Zn4Cd6SeSTe8 (space group P1, no. 1); r2SCAN meta-GGA (remark: doubtful: it includes the strain energy of another functional's geometry); energy of mixing ΔE_mix (reference states: Zn2Cd3SeTe4 and Zn2Cd3STe4, both in space group Cm): 0.171 meV atom⁻¹